DFT-HSE06 run on WLa2O6 [I41/acd] finished: computed energy gap = 4.78 eV
DFT-HSE06 run on bixbyite Al2O3 [Ia-3] finished: computed energy gap = 7.37 eV; vs experimental value: Al2O3 (phase not stated): band gap = 8.8 eV (approximate)